Calculated properties

| Formula | Symmetry | Theory | Remark | Result |
|---|---|---|---|---|
| MnFeInGa | Pmmm | MS-PBEl | - | magnetic moment per atom 1.35 Bohr magnetons per atom |
| B$_2$PSb | R3m | r2SCAN | - | enthalpy of formation 0.09 eV per atom |
| Y$_3$InAg$_2$ | P$\bar{3}$m1 | PBEsol | - | N(E) within ~0.4 eV of E$_F$ 0.895 states/eV per atom; shear modulus (VRH average) 25.91 GPa; Young's modulus E in the Hill approximation 69.30 GPa; highest Γ-point phonon frequency of the simulation cell 170.3 1/cm; mixing enthalpy with respect to Pm$\bar{3}$m YAg and Pm$\bar{3}$m YIn -4.552 meV/atom; Poisson's ratio ν$_H$ in the Hill approximation 0.337 |
| Ti$_4$GeC$_2$Sb | P$\bar{6}$m2 | PBEsol | - | atomic volume 13.8 Å3/atom |
| Ca$_2$Pd$_2$Zn | Immm | PET-OMAD-S (machine-learned potential) | without LO-TO splitting | ω$_{max}$(Γ) 212 1/cm |
| Ba$_2$Se$_2$S | P$\bar{1}$ | PBEsol | - | CBM effective mass 0.37 m0 |
| FePt2Hg | P4/mmm | PBEsol+SOC | - | N(E) within ~0.2 eV of E$_F$ 0.690 states/eV per atom; max. atomic spin moment m$_s$ 3.014 μ_B; highest atom-resolved orbital moment m$_L$ in absolute value 0.057 μ_B |
| Ga$_5$Al$_2$NAs$_6$ | R3m | PET-OMAD-S+D3(BJ) (machine-learned potential) | - | enthalpy of formation -0.20 eV per atom |